{"compound": "LiAlSiGeO6", "space_group": "P2", "system": "+1% biaxial strain in the (010) plane", "method": "LAK", "remark": "doubtful: the cell isn't fully relaxed", "mh* (harmonic average over directions) [m_e]": 2.488, "strain energy per atom [meV/atom]": 0.996, "half-trace of the in-plane stress tensor (compression negative) [GPa]": 1.143}
{"compound": "InGaAl3P5", "space_group": "R3m", "method": "r2SCAN", "mh* (harmonic average over directions) [m_e]": 0.361}
{"compound": "Rb4Ta3NbO12", "space_group": "Im-3m", "method": "r2SCAN", "remark": "doubtful", "mh* (harmonic average over directions) [m_e]": 1.443}
{"compound": "BaPb2Te3", "space_group": "P-3m1", "method": "AM05", "mh* (harmonic average over directions) [m_e]": 0.282}
{"compound": "C4H10F4SiS2", "space_group": "P21/c", "system": "on the lattice of C4H10F4GeS2", "method": "LDA", "remark": "doubtful", "mh* (harmonic average over directions) [m_e]": 7.744}
{"compound": "Os2As2TeSe", "space_group": "P-1", "method": "MS-B86bl", "mh* (harmonic average over directions) [m_e]": 0.557}
{"compound": "MgCl2", "system": "nanosheet, -0.5% biaxial strain in its plane", "method": "WC", "mh* (harmonic average over directions) [m_e]": 0.925, "strain energy per atom [meV/atom]": 0.260, "avg. in-plane σ2D (tension > 0) [N/m]": -0.248}
{"compound": "Mg2Mn2S3Se", "space_group": "R3m", "method": "r2SCAN", "remark": "not the ground state", "mh* (harmonic average over directions) [m_e]": 0.519, "largest atomic spin magnetic moment [μ_B]": 4.438}
{"compound": "cubic double perovskite ScPb2TaO6", "method": "r2SCAN", "mh* (harmonic average over directions) [m_e]": 0.502}
{"compound": "PdSiS", "space_group": "Pca2_1", "method": "r2SCAN", "mh* (harmonic average over directions) [m_e]": 0.401, "modulus of rigidity (Hill average) [GPa]": 67.70, "VRH Young's modulus [GPa]": 172.2, "Poisson's ratio (Voigt–Reuss–Hill average)": 0.272, "longitudinal wave velocity of the polycrystalline aggregate [km s⁻¹]": 6.208}
{"compound": "SeO2", "space_group": "C2/c", "method": "rMS-RPBEl", "mh* (harmonic average over directions) [m_e]": 1.643}
{"compound": "RbAlSbH", "space_group": "P6_3mc", "method": "revTPSS", "mh* (harmonic average over directions) [m_e]": 0.271}
{"compound": "ordered In0.75Ga0.25Se", "space_group": "R3m", "system": "-1% biaxial strain in the (0001) plane", "method": "rev-vdW-DF2", "mh* (harmonic average over directions) [m_e]": 0.108, "strain energy per atom [meV/atom]": 1.475, "half-trace of the in-plane stress tensor (compression negative) [GPa]": -0.808}
{"compound": "CsAuS2O8", "space_group": "P-1", "method": "r2SCAN", "mh* (harmonic average over directions) [m_e]": 2.721}
{"compound": "B2SbAs", "space_group": "Cm", "method": "WC", "mh* (harmonic average over directions) [m_e]": 0.278}
{"compound": "Cs2LiYI6", "space_group": "Fm-3m", "system": "+1% uniaxial strain along [110]", "method": "HSE06", "remark": "doubtful", "mh* (harmonic average over directions) [m_e]": 0.909}